DFT results

crystal  symmetry  case  method  remark  ionization energy [eV]
TaWReS6  -  chlorine dopant on a sulfur site (ClS) (next to 1 Re and 2 W) in a sheet, 1-in-30 replacement  TM  doubtful  4.99
wolframite-type gallium niobate  -  (010) slab, 16.7 Å thick film  HISS+SOC  -  9.23
RhTeCl  -  neutral Cl-on-Te antisite in a sheet, 36-atom cell  DFT-PBEsol  doubtful  4.51
Al4AsSb3  P3m1  (11-20) surface, 4.3 Å film  EV93  -  5.07